DFT results

Q: What does LDA give for GaBAs2 in P-4m2 (-3.6% uniaxial strain along [110])?
A: The cell volume per atom is 17.2 Å³ per atom.

Experimentally, BPO4 (I-4) has a = 4.332, c = 6.64 Å (high-cristobalite type, X-ray diffraction) and a density of 2.81 g/cm³.
Q: What does PBEsol give for cristobalite-like BPO4?
A: The lattice parameter a is 4.377 Å, the c is 6.674 Å, the crystal density is 2.748 g/cm^3 and the mean NN distance is 1.479 Å.

Q: What does rVV10 give for YScGaN3 in P3m1?
A: The computed direct band gap is 1.816 eV.

Task: estimate the PBE result for NaCl-type NaH (at 6 GPa).
Answer: G_Hill 28.13 GPa, Hill-averaged Young's modulus 69.63 GPa, elastic tensor component C11 88.20 GPa, elastic tensor component C12 22.21 GPa and elastic tensor component C44 25.29 GPa